Simulation summary

orthorhombic TiSi2 (#63), vacancy-assisted Os migration, substituting for Ti, with an Ti vacancy partner, cell setting a < c < b by optB86b-vdW on r²SCAN geometries (remark: the same calculation in r2SCAN missed its lab check; an upper bound) -> activation energy for diffusion with a frozen-in vacancy concentration 3.98 eV